Calculated properties

At the HISS level, Si_3≡Si• plus NH2 near the Si(001) interface with HfO2 (at a depth of 0.7 Å in Si, measured from interface 2 between its lower (001) face and HfO2) (remark: one site in one model; the site was built around H, so may be tight; a lower structure may be missing; the passivant also bonds to other atoms; its depth differs with its charge; not checked against measurements) shows a ΔE_rxn for passivation against N2 and H2 molecules at a mid-gap EF of Si (negative exothermic) of -3.17 eV and a ΔE_pass (from NH3, 1/2 H2 released, EF at Si midgap, negative if exothermic) of -1.95 eV.
According to PBEsol on rescaled r2SCAN geometries, interstitial S in Ru [P63/mmc] (most stable site, S next to 6 Ru, S taken from S2 gas) (remark: not checked against measurements; the small cell strains the interstitial, raising its energy) has a solution energy without ZPE correction of 3.13 eV and an E_sol incl. r2SCAN ZPE of 3.20 eV.
According to RPBE on rescaled rev-vdW-DF2 geometries, Al-terminated Al3Ta(110) with one Ta atom 4.0 Å below the surface replaced by Rh (remark: the same calculation in rev-vdW-DF2 missed its lab check on pure metals) has a substitution energy of Rh for Ta relative to bulk Rh and bulk Ta of -0.47 eV.
At the DFT-HSE06 level, Sb incorporated on the Hf sublattice in hafnon (hafnium silicate) (charge -2, spin 1/2, about D2d symmetry, nucleus: Si with 4 O at 1.61 to 1.65 Å, 3.03 Å from the atom with the most spin, mean of 2 alike) (remark: this charge is never the stable one) shows a net spin within the atom's Voronoi cell of 0.011 electrons, a s-projected spin magnetization within the atom's PAW sphere of -0.001 electrons, a p-orbital spin population in the atom's PAW sphere of -0.003 electrons and a d-orbital spin population in the atom's PAW sphere of -0.001 electrons.
At the rev-vdW-DF2 level, a bilayer of GaSe-type GaInS2 (S-In-Ga-S from the bottom) on SnSe2 in AbC CbbC stacking (stacking written from the bottom layer up, anion sites capitalized, lattice mismatch fully accommodated by strain) (remark: not checked against measurements) shows an electrostatic potential step Δφ across the slab (vacuum above minus below) of 287.0 mV.
At the DFT-r2SCAN level, an O atom (bonded to 3 In at 2.03 to 2.11 Å) in amorphous In-Ga-Zn-O (In:Ga:Zn = 3:2:1) (undefected host, quenched structure no. 8) (remark: such values missed their lab check; a learned potential made the glass) shows a NQCC C_Q for ¹⁷O of 6.18 MHz and an asymmetry parameter η of the electric field gradient tensor of 0.36.
According to optB88-vdW//rev-vdW-DF2, the decomposition of adsorbed SiHCl3 to adsorbed SiHCl2 and adsorbed Cl on silicon-terminated tetragonal WSi2(112) with 14.5 extra silicon atoms preadsorbed per square nanometer (supercell area of 1.24 nm²) (remark: the same calculation in rev-vdW-DF2 missed its lab check on clean surfaces' barriers; an adsorbed state may be short-lived; the search may have missed a lower arrangement of the layer; the saddle is mainly another motion than the bond's breaking) has an intrinsic activation energy of the surface step, from the adsorbed reactant of 0.36 eV.
According to r2SCAN+rVV10, the reaction Sn-O + HF → Sn-F + H-O of one molecule with one Sn-O bond in amorphous ZnSnO3 (at one 2 Å bond picked for a low transition state, with the attacked Sn bonded to 5 O, and the leaving O to 2 Sn and 1 Zn at angles of 126° and 132° to the bond) (remark: this method missed its lab check on reaction energies; a learned potential made the glass; the search is unsure in glasses with a metal; the molecule falls apart with no barrier; the attacked bond doesn't fully break) has a ΔG of reaction at 25 °C, 1 bar per gas of 0.27 eV, a ΔG of reaction at 400 °C, 1 bar per gas of 0.86 eV and a ΔG of reaction at 900 °C, 1 bar per gas of 1.61 eV.
According to r2SCAN+rVV10, N-covered Rh(111) at a coverage of 8.0 N atoms/nm², starting from the clean surface (0.75 nm² supercell) (remark: from a provisional projection; r2SCAN+rVV10's magnetism here may be an artefact) has a mean N-Rh ICOHP (added N bonded to 3 Rh, in an hcp hollow) of -4.91 eV and a mean N-Rh bond order ICOBI (added N bonded to 3 Rh, in an hcp hollow) of 0.74.
According to DD-PBE0 on HSE06 geometries, Ga incorporated on the Ge sublattice in argutite (germanium dioxide) (charge 0, spin 1/2, about Cs symmetry, nucleus: O with 2 Ge at 1.97 to 2.00 Å and 1 Ga at 2.06 Å, with the most spin) has an isotropic hyperfine parameter a for ¹⁷O of -54.3 MHz, an A_dip(¹⁷O) (A∥ = A_iso + 2A_dip) of -124 MHz, a ¹⁷O CQ of -11.3 MHz and a net spin within the atom's Voronoi cell of 0.809 electrons.
According to HSE06 ΔSCF on r2SCAN+rVV10 geometries, an O atom (in C2HF3O2; bonded to H and C; donating an H bond to O) of reacted CF3COOH (turned into C3H4F3O2 (with CH3 from the slab, on Si)) on amorphous SiO2 with 2.1 OSiMe3 and 2.1 OH per nm² (coverage 0.69 per nm²) (remark: not checked against measurements; one small patch, and a learned potential made the glass; the surface is metastable, as it has a lower form; other products may be lower) has an O 1s BE shift (ref. O bound to H and C in CF3COOH gas) of -3.43 eV.
According to G0W0@r2SCAN + r2SCAN relaxation energies, N at an interstitial site in ordered Ga0.75Al0.25P [P-43m] (atomically ordered alloy) (remark: a lower state may be missing; a charge may not be stable; not converged with the cell's size; not checked against measurements) has a (2+/1+) level relative to the valence band maximum of 0.00 eV.
According to r2SCAN+rVV10, the reaction O-H* + TiI4 → O-TiI3* + HI (first ligand exchange) on monoclinic HfO2(-111) hydroxylated to 2.3 terminal OH/nm² and 2.3 bridging OH/nm² (cell area 1.31 nm²) (remark: this method missed its lab check on barriers; a lower path may exist) has an activation energy from an intermediate of 1.02 eV, a barrier height measured from the separated reactants of -1.36 eV, a barrier for the reverse step from an intermediate of 1.34 eV and an effective activation barrier E_eff (maximum height of any state above any preceding state, desorption included) of 1.17 eV.
At the HSE06 on r2SCAN+rVV10 geometries level, HfS2 (P-3m1) with 5.56% of the S sites occupied by As (1.7×10²¹ cm⁻³) (layered crystal in bulk form, neutral dopant superlattice, r2SCAN+rVV10 cell parameters of the undoped host, SOC excluded) (remark: not checked against measurements) shows a CBM shift upon doping, with host-core alignment of 0.027 eV, a remaining spectral weight at the bottom of the conduction band of 98 %, an atom-projected weight of As at the conduction band edge EC of 1.7 % and a conduction band edge spin splitting (minority minus majority) of 0.041 eV.
According to r2SCAN+rVV10, the etch step (*AsH)(*Cl)InCl2 → the surface without it + InCl3(g) (InCl3 leaving; once the site has reacted with 3 HCl) on bare InAs(110) surface (1.57 nm² supercell) (remark: it's only for a move to another site; the saddle may be that of another motion) has a Bader charge of the reacting As atom at the transition state of -0.27 e and a Bader charge of the reacting Cl atom at the transition state of -0.65 e.
At the r2SCAN on HSE06 geometries level, N incorporated on the P sublattice next to a vacant P site in ZB indium phosphide (charge 0, spin 1/2, about C1 symmetry, nucleus: N with 4 In at 2.22 to 2.25 Å, part of the defect, 2.25 Å from the atom with the most spin) (remark: this charge is never the stable one) shows a ¹⁴N nuclear quadrupole coupling constant of -0.43 MHz and a net spin within the atom's Voronoi cell of 0.094 electrons.
According to r2SCAN ΔSCF, Ca incorporated on the Al sublattice next to Ti incorporated on the Al sublattice in wurtzite aluminum nitride [P63mc] (charge 0, atom: N with 1 Ti at 1.85 Å, 2 Al at 1.87 Å and 1 Ca at 2.23 Å, 1.9 Å from the defect) (remark: such values missed their lab check) has a ΔEB(N 1s) relative to the perfect crystal of -0.29 eV, an initial-state contribution to the N 1s core-level shift relative to the perfect crystal of 0.11 eV and a final-state contribution to the N 1s core-level shift relative to the perfect crystal of -0.40 eV.
At the r2SCAN+rVV10 level, SiH3(NMe2) adsorbed on fluorinated hexagonal La2O3(0001), with 15.0 F per nm² (molecular adsorption, coverage 0.83 nm⁻²) (remark: not checked against measurements; one of several forms of this termination; the surface is metastable, as it has a lower form) shows an adsorption energy E_ads (negative = exothermic) of -1.01 eV.
At the DD-PBE0 on HSE06 geometries level, Os incorporated on the Si sublattice in beta-silicon nitride (charge +2, spin 1, about Cs symmetry, nucleus: N with 2 Si at 1.76 to 1.79 Å and 1 Os at 1.86 Å, 1.86 Å from the atom with the most spin, mean of 2 alike) (remark: the ground state is unsure; the sign means little, as η is near 1) shows a ¹⁴N nuclear quadrupole coupling constant of -1.73 MHz.
At the transition-state theory on r2SCAN+rVV10 level, the reaction O-H* + O-Ti(OEt)3* → (O)2Ti(OEt)2* + EtOH (later ligand exchange; following O-H* + Ti(OEt)4 → O-Ti(OEt)3* + EtOH; the grafted Ti is bonded to one O and one OH of the surface) on anatase TiO2(001) surface hydroxylated with 4.7 singly coordinated (terminal) OH per nm² (1.28 nm² supercell) (remark: this method missed its lab check on barriers; a higher saddle may lie on the way; a lower path may exist; the products lie above the transition state) shows a log10(k/s⁻¹) at 100 °C of 3.6, a log10(k/s⁻¹) at 200 °C of 5.8, a log10(k/s⁻¹) at 300 °C of 7.2 and a log10(k/s⁻¹) at 400 °C of 8.2.
At the HSE06 on r2SCAN geometries level, diamond (Fd-3m) with Bi on 3.12% of the C sites (5.5×10²¹ cm⁻³) (periodic array of neutral dopants, at the undoped r2SCAN lattice, no spin-orbit coupling) (remark: not checked against measurements; one dopant per cell can't show mixed charge states; dopant states pin the Fermi level, so the carrier count is an estimate) shows a number of delocalised electrons contributed per dopant of 0.11.
According to r2SCAN+rVV10, polar orthorhombic ZrO2 (Pca2₁) with C on 3.12% of anion sites, charge-compensated by vacancies on 3.12% of O sites (zero stress, Zr32C2O60 supercell, lowest-energy unconstrained polarization switching path found for 32 formula units) has a volume per cation site (TS) of 34.24 Å³ and a calculated E_gap (at the transition state) of 2.28 eV.
At the RPBE//rev-vdW-DF2 level, the reaction SiH3Cl* → SiH2Cl* + H* on Si-terminated tetragonal MoSi2(112) precovered with 4.0 PF3 per nm² (supercell area of 1.24 nm²) (remark: the layer has a lower arrangement that the search missed; the search may have missed a lower arrangement of the layer) shows a saddle-point energy with respect to the gaseous reactant of 0.97 eV and a transition-state energy relative to that on the clean surface, both referenced to the gas phase of 0.49 eV.
According to rev-vdW-DF2, an ordered monolayer of the alcohol C4H10O (R-OH → RO* + ½ H2, R = butyl) on clean Al(111) (molecules packed at 4.15 per nm², 2 to a cell) has a number of gauche dihedrals in the tail chains of 0 per cell, a mean count of surface attachment bonds of 2.5 per molecule and a mean O_ads–Al_surf bond length of 2.01 Å.